DFT results

Within HSE06, interstitial H near the interface of SiO2 on Si0.75Ge0.25(110) strained to Si (0.1 Å into the Si0.75Ge0.25 from interface 2, bonded to 1 O at charge +1, bonded to 1 Si at charge -1) (remark: one site in one model; its depth differs with its charge; this method missed its lab check) is found to have a thermodynamic charge transition level ε(+1/-1) referenced to the Si$_{0.75}$Ge$_{0.25}$ valence band maximum of 0.56 eV, a thermodynamic transition level (+1/-1), energy below the conduction band edge of Si$_{0.75}$Ge$_{0.25}$ of 0.33 eV, a thermodynamic transition level ε(+1/-1) relative to the valence band maximum of amorphous SiO$_{2}$ of 4.43 eV and an E$_{c}$ − E(+1/-1), amorphous SiO$_{2}$ of 3.04 eV.
a Si vacancy near the interface of pseudomorphic Si0.75Ge0.25 on Si(001) (3.4 Å into the Si0.75Ge0.25 from interface 1, at a site bonded to 4 Si) was studied in HISS (remark: one site in one model; a nearby site is lower; a lower state of another sort isn't counted; the same calculation in HSE06 missed its lab check), where its thermodynamic charge transition level ε(+1/0) referenced to the Si$_{0.75}$Ge$_{0.25}$ valence band maximum equals 0.04 eV and its thermodynamic charge transition level ε(0/-2) referenced to the Si$_{0.75}$Ge$_{0.25}$ valence band maximum equals 0.61 eV.
interstitially incorporated H close to where the HfO$_{2}$/SiO$_{2}$ stack meets a strained Si$_{0.75}$Ge$_{0.25}$(001) layer pseudomorphic to Si (0.4 Å into the Si0.75Ge0.25 from interface 4, the lower (001) face of Si0.75Ge0.25 against SiO2, bonded to 2 Si at charge +1, bonded to 1 Si at charge -1) was studied in r2SCAN (remark: one site in one model; one charge is only metastable; the same calculation in HSE06 missed its lab check), where its thermodynamic charge transition level ε(0/-1) referenced to the Si$_{0.75}$Ge$_{0.25}$ valence band maximum equals -0.06 eV.